{"formula": "monoclinic titanium niobium oxide (TiNb2O7)", "sg": "No. 8", "xc": "r²SCAN", "hole mass (along b) [m_e]": 4.9}
{"formula": "monoclinic ordered AuTe0.5S0.5", "sg": "No. 8", "xc": "r²SCAN+rVV10", "reflectance (450 nm) [%]": 46, "reflectance (550 nm) [%]": 48, "reflectance (633 nm) [%]": 47, "reflectance (650 nm) [%]": 46}
{"formula": "triclinic C5H6Br2S5", "sg": "No. 2", "xc": "r²SCAN+rVV10", "hole mass (at 3° from [10−1]) [m_e]": 1.4, "hole mass (at 28° from [101]) [m_e]": 5.7, "hole mass (at 7° from the normal to the ac plane) [m_e]": 31}
{"formula": "monoclinic Ca2Gd2NiMnO8", "sg": "No. 8", "xc": "r²SCAN+U", "volume [Å³ per atom]": 12.1}
{"formula": "rhombohedral Zr2BiP", "sg": "No. 160", "xc": "r²SCAN", "interband ε2 (0.5 eV)": 61, "interband ε2 (0.75 eV)": 53, "interband ε2 (1 eV)": 36, "interband ε2 (1.25 eV)": 27, "interband ε2 (1.5 eV)": 24, "interband ε2 (2 eV)": 22}
{"formula": "TcCl4", "sg": "Pbca", "xc": "r²SCAN+rVV10", "nearest neighbours (Tc–Cl) [Å]": 2.24}
{"formula": "monoclinic La5YBi6", "sg": "No. 12", "xc": "r²SCAN+rVV10", "states at the Fermi level per eV per atom of its element (La 5d)": 0.089, "states at the Fermi level per eV per atom of its element (La 4f)": 0.023, "states at the Fermi level per eV per atom of its element (Y 4d)": 0.074, "states at the Fermi level per eV per atom of its element (Bi 6s)": 0.00, "states at the Fermi level per eV per atom of its element (Bi 6p)": 0.068}
{"formula": "orthorhombic LaNi6Zn6", "sg": "No. 71", "xc": "r²SCAN", "bulk modulus [GPa]": 132}